Calculated properties

## Rh(CH2CHCH2)2(CH2CCH2) on Si-terminated RhSi(011) in the MnP structure, indexed with b < a < c
rev-vdW-DF2 results
net Bader charge on the adsorbate: -2.06 e
work function change on adsorption (one adsorbate per 1.58 nm²): -0.56 eV
highest harmonic wavenumber of the adsorbate: 3138 cm-1

## cyclo[CCHCHCHCHCH](ads) on Mo(110)
rev-vdW-DF2 results
net Bader charge on the adsorbate: -1.41 e
work function change on adsorption (one adsorbate per 1.12 nm²): -0.63 eV
highest harmonic wavenumber of the adsorbate: 3055 cm-1

## HCl adsorbate on non-crystalline Al2O3 with an areal density of 7.2 OH groups per nm², molecular adsorbate, areal density 0.90 nm⁻²
r²SCAN+rVV10 results
remark: one small patch, and a learned potential made the glass; the surface is metastable, as it has a lower form; at best metastable, as a reacted form is lower in r2SCAN+rVV10
net Bader charge on the adsorbate: -0.04 e
vacuum level shift on adsorption: 0.36 eV

## SiMe4 adsorbed on bare α-quartz SiO2(0001), closed by siloxane bridges, molecular adsorbate, areal density 0.70 nm⁻²
r²SCAN+rVV10 results
net Bader charge on the adsorbate: 0.01 e
vacuum level shift on adsorption: 0.02 eV

## BN adsorbed on Al-terminated RuAl(100)
rev-vdW-DF2 results
net Bader charge on the adsorbate: -1.94 e
work function change on adsorption (one adsorbate per 1.07 nm²): 0.40 eV
highest harmonic wavenumber of the adsorbate: 1365 cm-1

## Ti(cyclo[CCHCHCHCH])(N(CH3)2)3 adsorbed on Si-terminated TiSi(210) (axes b < c < a)
rev-vdW-DF2 results
net Bader charge on the adsorbate: -0.93 e
work function change on adsorption (one adsorbate per 1.95 nm²): -0.91 eV
highest harmonic wavenumber of the adsorbate: 3141 cm-1

## Ru(cyclo[C(CHCH3)CHCHCHCHCH])(CH2CHCHCH2) adsorbed on Ru(0001)
rev-vdW-DF2 results
net Bader charge on the adsorbate: -0.77 e
work function change on adsorption (one adsorbate per 1.59 nm²): -1.19 eV
highest harmonic wavenumber of the adsorbate: 3084 cm-1

## CHCHCHCHC adsorbed on the N/Ti-terminated TiN(100) surface
rev-vdW-DF2 results
net Bader charge on the adsorbate: -0.75 e
work function change on adsorption (one adsorbate per 1.07 nm²): 0.53 eV
highest harmonic wavenumber of the adsorbate: 3040 cm-1

## atomic H adsorbed on Al/Ni-terminated NiAl(110) precovered with 8.5 CO per nm², periodic surface cell of 0.94 square nanometres
rev-vdW-DF2 results
net Bader charge on the adsorbate: -0.65 e
work function change on adsorption: -0.03 eV
highest harmonic wavenumber of the adsorbate: 1304 cm-1

## CH3N(CH)CH3 adsorbate on Rh(111)
rev-vdW-DF2 results
net Bader charge on the adsorbate: -0.10 e
work function change on adsorption (one adsorbate per 1.01 nm²): -1.04 eV
highest harmonic wavenumber of the adsorbate: 3028 cm-1

## Ni(dmap) adsorbed on Ni-terminated δ-Ni2Si(100) (axes b < a < c), dmap: 1-dimethylamino-2-propoxide
rev-vdW-DF2 results
net Bader charge on the adsorbate: -0.64 e
work function change on adsorption (one adsorbate per 1.05 nm²): -1.29 eV
highest harmonic wavenumber of the adsorbate: 3038 cm-1

## Ta(NtBu)(NEt2)3 adsorbed on bare Co(0001), molecular adsorbate, areal density 0.68 nm⁻²
r²SCAN+rVV10 results
remark: partly dissociated, with a bond stretched by over 18%
net Bader charge on the adsorbate: -0.11 e
work function change on adsorption: -1.48 eV
magnitude of the adsorbate's Hirshfeld spin moment: 0.17 μB

## atomic F on the unpassivated (001) facet of m-HfO2, surface concentration 0.95E14 cm-2
r²SCAN+rVV10 results
remark: the surface is metastable, as it has a lower form; a bond of the surface opens
net Bader charge on the adsorbate: -0.77 e
vacuum level shift on adsorption: 0.28 eV
magnitude of the adsorbate's Hirshfeld spin moment: 0.00 μB

## NO on the bare (001) surface of TiSi2 in the C54 structure, molecular adsorbate, areal density 0.64 nm⁻²
r²SCAN+rVV10 results
remark: the thin slab distorts; the surface is metastable, as it has a lower form; at best metastable, as a reacted form is lower in r2SCAN+rVV10
net Bader charge on the adsorbate: -1.95 e
work function change on adsorption: 0.25 eV
magnitude of the adsorbate's Hirshfeld spin moment: 0.00 μB

## Si(nPr)Cl3 adsorbed on β-Si3N4(0001) with 6.0 F and 6.0 NH per nm², molecular adsorbate, areal density 0.67 nm⁻²
r²SCAN+rVV10 results
net Bader charge on the adsorbate: 0.03 e
vacuum level shift on adsorption: -0.03 eV

## PO adsorbed on the (110) facet of Mo3Si with Si as the terminating layer
rev-vdW-DF2 results
net Bader charge on the adsorbate: -1.00 e
work function change on adsorption (one adsorbate per 1.35 nm²): 0.22 eV
highest harmonic wavenumber of the adsorbate: 708 cm-1